Calculated properties

CsLiBaBr4 (space group P21/m) | r²SCAN+rVV10 | average QTAIM charge of Cs: 0.86 e | average QTAIM charge of Li: 0.88 e | average QTAIM charge of Ba: 1.56 e | average QTAIM charge of Br: -0.83 e